Crystal  Method  Remark  Result
P-6m2 LiPd(10-10) on R3m CsGeI3(11-20), fit 2  r2SCAN+rVV10  this method failed a lab check: work of separation  work of separation 1.29 J/m²
I4/mmm Ba3In2O6 (001) grown on Fm-3m PbTe (100)  r2SCAN+rVV10  -  work of separation 0.511 J/m²; shortest distance across 2.42 Å; interface dipole -1.58 eV